Calculated properties

r²SCAN gives Hg2CdO2(SeO4) [P-1] an energy above hull of 0.0 meV/atom, a cohesive energy of 2.94 eV/atom, a density of 7.35 g/cm³ and a formation energy with spin-orbit coupling of -0.781 eV/atom.